FeIr₂Sn₃ [#65] was studied in DFT (PBE), where its magnetic moment per atom equals 0.39 Bohr magnetons per atom.
AgCrS₄Zr [#10] was studied in r2SCAN meta-GGA, where its magnetic moment per atom equals 0.43 Bohr magnetons per atom.
Within DFT (PBEsol), MnFe2Ni9 [Cmmm] is found to have a magnetic moment per atom of 1.19 Bohr magnetons per atom.
CrFeCuGa [P4mm] was studied in LAK, where its magnetic moment per atom equals 0.00 Bohr magnetons per atom.
S₂Se₂VZr [#6] (uniaxially strained by +2% along [001], zero transverse strain) was studied in PBE+D3(BJ), where its magnetic moment per atom equals 0.18 Bohr magnetons per atom.
Within r2SCAN meta-GGA, EuTlSSe [R3m] is found to have a magnetic moment per atom of 1.53 Bohr magnetons per atom.
Within r2SCAN meta-GGA, F₉Mn₂O₃V₂ [#1] is found to have a magnetic moment per atom of 0.56 Bohr magnetons per atom.
Within DFT (PBEsol), Co₃Fe₂Ni₃ [#99] (-1.5% isotropic strain within the (001) plane) is found to have a magnetic moment per atom of 1.48 Bohr magnetons per atom.